| Formula | Case | Theory | Remark | Result |
|---|---|---|---|---|
| Si–Si bond cleavage in the silicon cluster model Si(SiH₃)F₂-SiH₃ by aqueous HO₂⁻ with the O–O bond left intact | 1 M etchant, 3 more waters treated explicitly, associative channel | PBE0-D3(BJ)/SMD//B3LYP-D4 | this method missed its lab check; no saddle was found, so a constrained structure stands in for it | free energy of the Si–O bond-forming transition state TS1 relative to the isolated reactants at 25 °C 24.8 kJ/mol |
| HF₂⁻-induced Ge–O bond breaking in the oxidized-SiGe model compound GeF₃-OSiH₃ in water | 1 M etchant, 3 more waters treated explicitly, associative channel | ωB97M-V/C-PCM//B3LYP-D4 | this method missed its lab check; no saddle was found, so a constrained structure stands in for it; in ωB97M-V/SMD it lies below a neighboring minimum, so is no barrier from that side | free energy of the Ge–F bond-forming transition state TS1 relative to the isolated reactants at 25 °C 32.3 kJ/mol |
| the aqueous cleavage of the Si-C bond of Si(OH)3-CH(SiH3)2 (a cluster model of SiC or SiCO) by water | 3 further explicit waters, in pure water, associative path | r²SCAN-D4/SMD//B3LYP-D4 | this method missed its lab check; in ωB97M-V/SMD it lies below a neighboring minimum, so is no barrier from that side | ΔG(separated reactants → TS1) for Si-O formation with 2 H transfers at 25 °C 83.7 kJ/mol |
| reaction of SiF₃–OSi(OH)₃ (model compound for SiO₂) with H₃PO₄ and the H₃O⁺ ion that cleaves the Si–O linkage in water | 3 more waters included explicitly, 1 mol dm⁻³ etchant with its components already associated, proceeds associatively | ωB97M-V/C-PCM//B3LYP-D4 | this method missed its lab check; in ωB97M-V/SMD it lies below a neighboring minimum, so is no barrier from that side | ΔG_TS1 referenced to the separate reactants (Si–O bond making and H transfer, T = 25 °C) 25.8 kJ/mol; relative free energy of TS2 at 25 °C (Si-O bond formation, separated reactants taken as zero) 49.3 kJ/mol |
| aqueous cleavage of the Si-O bond of C8H24O4Si4 (SMILES C[Si]1(C)O[Si](C)(C)O[Si:1](C)(C)[O:2][Si](C)(C)O1, between its mapped atoms) by acid hydrolysis with H3O⁺ | 1 M etchant, 3 more waters treated explicitly, associative channel | ωB97M-V/SMD//B3LYP-D4 | this method missed its lab check; a structure keeps a stray imaginary mode; probably too high, as the hydronium must stay beside the bond | ΔG_TS1 referenced to the separate reactants (Si–O bond making and H transfer, T = 25 °C) 90.2 kJ/mol |
| HO₂⁻ oxidation of the germanium–hydrogen bond of GeF₃-H in aqueous medium | 3 additional explicit water molecules, 1 M etchant, stepwise oxidation | r²SCAN-D4/SMD//B3LYP-D4 | this method missed its lab check; no saddle was found, so a constrained structure stands in for it; in ωB97M-V/SMD it lies below a neighboring minimum, so is no barrier from that side | free energy of the Ge–O bond-forming transition state TS1 relative to the isolated reactants at 25 °C 25.0 kJ/mol |
| the aqueous cleavage of the Si-Ge bond of SiH2(OH)-GeH3 (a cluster model of SiGe) by F⁻ | 3 further explicit waters, etchant at 1 mol/L, associative path | ωB97M-V/C-PCM//B3LYP-D4 | this method missed its lab check; no saddle was found, so a constrained structure stands in for it | free energy of the Si–F bond-forming transition state TS1 relative to the isolated reactants at 25 °C 46.0 kJ/mol |
| the aqueous cleavage of the Si-Cl bond of Si(SiH3)3-Cl (a cluster model of silicon after a halogen's etch) by F⁻ | 3 further explicit waters, etchant at 1 mol/L, associative path | LC-ωPBE-D3(BJ)/SMD//B3LYP-D4 | this method missed its lab check; no saddle was found, so a constrained structure stands in for it; in ωB97M-V/SMD it lies below a neighboring minimum, so is no barrier from that side | free energy of the Si–F bond-forming transition state TS1 relative to the isolated reactants at 25 °C 33.5 kJ/mol |
| splitting of the Ge–H bond in GeH(GeH₃)₂–H (a cluster mimicking Ge) on reaction with NH₃ under aqueous conditions | reactants plus 3 explicit H2O, etchant conc. 1 M, direct non-adduct route | ωB97M-V/C-PCM//B3LYP-D4 | this method missed its lab check; no saddle was found, so a constrained structure stands in for it | ΔG‡ of the first step (concerted Ge–N formation and Ge–H cleavage) measured from the separated reactants at 25 °C 180.9 kJ/mol |
| the aqueous cleavage of the Ge-H bond of GeH(GeH3)F-H (a cluster model of germanium) by HF | 3 further explicit waters, etchant at 1 mol/L, associative path | PBE0-D3(BJ)/SMD//B3LYP-D4 | this method missed its lab check; in ωB97M-V/SMD it lies below a neighboring minimum, so is no barrier from that side | ΔG(separated reactants → TS1) for Ge-F formation with 2 H transfers at 25 °C 43.3 kJ/mol |
| splitting of the Si-H bond of the SiGe model compound Si(GeH₃)₂F-H by the F⁻ anion in water | 1 M etchant, 3 more waters treated explicitly, associative channel | r²SCAN-D4/SMD//B3LYP-D4 | this method missed its lab check; no saddle was found, so a constrained structure stands in for it | free energy of the Si–F bond-forming transition state TS1 relative to the isolated reactants at 25 °C 31.4 kJ/mol |
| reaction of H₂SO₄ with Ga(OH)₂(H₂O)–NHGa(OH)₂(H₂O) (model compound for GaN) that cleaves the Ga–N linkage in aqueous solution | pathway with the new ligand coordinating to the metal first, 3 additional explicit waters, preformed etchant complex at 1 mol/L | LC-ωPBE-D3(BJ)/SMD//B3LYP-D4 | this method missed its lab check; the vibrations don't confirm a saddle; includes the metal's uptake of water; the metal may hold too few waters; forms with a further bridge, which can be much lower, were left out | ΔG_TS1 referenced to the separate reactants (Ga–O bond making and H transfer, T = 25 °C) -32.3 kJ/mol |